First-principles data

An O atom (of a hydroxyl; neighbours Ga at 2.12 Å (which has 5 O), In at 2.15 Å (5 O), In at 2.27 Å (6 O); H at 0.975 Å; 0.97 Å from the defect) at interstitial H (charge -1; as a hydroxyl; nearest metals In at 2.4 Å, Ga at 2.5 Å, In at 2.8 Å, In at 2.8 Å and In at 3.2 Å) in amorphous In-Ga-Zn oxide (In:Ga:Zn = 2:1:1) was studied in r2SCAN (remark: not checked against measurements; a learned potential made the glass; it may ionize in a larger cell; metals trap two of the electrons, and in HSE06 such forms are almost never as stable as charge +1; includes a lasting rearrangement of the glass; without the cell's charged background, about 0.2 eV higher per unit of positive charge; with the core hole its sign may differ), where its initial-state O 1s binding energy relative to the average for oxygen in the defect-free film equals 0.85 eV and its initial-state contribution to the O 1s binding energy shift, referenced to the same atom with no defect present equals 0.72 eV.
Within rev-vdW-DF2, HCOOH* dissociation to HCOO* and H* on the Mo(110) surface with 2.3 preadsorbed EtCp ligands per nm² (A = 1.75 nm²) (remark: not checked against measurements) is found to have a reaction energy with each species adsorbed separately of -1.29 eV.
Within r2SCAN+rVV10, InCl₃ on clean monoclinic HfO₂(1̄11) (molecular adsorption, coverage 0.76 nm⁻²) is found to have a surface deformation energy of 1.13 eV, an adsorbate deformation energy of 1.00 eV, an interaction energy (E_int) of the distorted fragments, adsorbate and surface of -5.19 eV, a nonlocal dispersion contribution to the adsorption energy of -0.51 eV, a ZPE change on adsorption of 0.03 eV and a highest harmonic ν̃ of the adsorbate of 372 1/cm.
Within r2SCAN+rVV10, one H2O molecule on free-standing monolayer h-BN with a triangular 16-atom hole (ten B and six N) whose 12 rim atoms are replaced by O (the relaxed defect's two sides differ, and one is called the upper) is found to have a ZPE correction to the energy of the transition state for passing through, relative to the free gas of 0.078 eV.